Calculated properties

monoclinic Cu4GeS8TiZn2 (#6) was studied in HSE, where its mean interatomic distance between titanium and its 4 nearest neighbouring atoms equals 2.273 angstrom and its mean interatomic distance between germanium and its 4 nearest neighbouring atoms equals 2.237 angstrom. monoclinic ordered Zr0.4Ti0.6O (#12) was studied in r²SCAN, where its mean interatomic distance between titanium and its 4 nearest neighbouring atoms equals 2.143 angstrom and its mean interatomic distance between zirconium and its 4 nearest neighbouring atoms equals 2.169 angstrom.